Computed values

1. CaMg5In6 (Immm): DFT-r2SCAN hyperbolic bandwidth 0.00 eV, average imaginary part of the interband relative permittivity (800–2500 nm) 41
2. Ni12InSb3 (P4/mmm): DFT-r2SCAN hyperbolic bandwidth 0.00 eV, average imaginary part of the interband relative permittivity (800–2500 nm) 51
3. BaYTe2 (R-3m): r2SCAN+rVV10 hyperbolic bandwidth 0.00 eV, average imaginary part of the interband relative permittivity (800–2500 nm) 3.6
4. YMg6Al (Amm2): DFT-r2SCAN hyperbolic bandwidth 0.00 eV, average imaginary part of the interband relative permittivity (800–2500 nm) 57